[r2SCAN] SrRhTeO₆ (space group P3̄1c): r.m.s. amplitude of thermal vibration of Sr along the c-axis at T = 298 K = 0.077 Å, root mean square atomic displacement (Sr, ⊥ c, 298 K) = 0.093 Å, r.m.s. amplitude of thermal vibration of Rh along the c-axis at T = 298 K = 0.077 Å, root mean square atomic displacement (Rh, ⊥ c, 298 K) = 0.060 Å, r.m.s. amplitude of thermal vibration of Te along the c-axis at T = 298 K = 0.077 Å, root mean square atomic displacement (Te, ⊥ c, 298 K) = 0.061 Å
[r2SCAN + spin-orbit coupling] augelite (Al₂(PO₄)(OH)₃), electrons: thermopower at 300 K for a doping level of 1e+18 cm⁻³ = -401 μV/K, thermopower at 300 K for a doping level of 1e+19 cm⁻³ = -211 μV/K, thermopower at 300 K for a doping level of 1e+20 cm⁻³ = -67 μV/K
[r2SCAN + spin-orbit coupling] CdZnSeS (space group P3m1), electrons: thermopower at 600 K for a doping level of 1e+18 cm⁻³ = -338 μV/K, thermopower at 600 K for a doping level of 1e+19 cm⁻³ = -157 μV/K, thermopower at 600 K for a doping level of 1e+20 cm⁻³ = -48 μV/K
[r2SCAN] NbO(PO4) (space group P4/n), at 300 K: wavenumber below which modes carry 50% of the heat in a polycrystal with 100 nm grains = 120 cm^-1, wavenumber below which modes carry 90% of the heat in a polycrystal with 100 nm grains = 415 cm^-1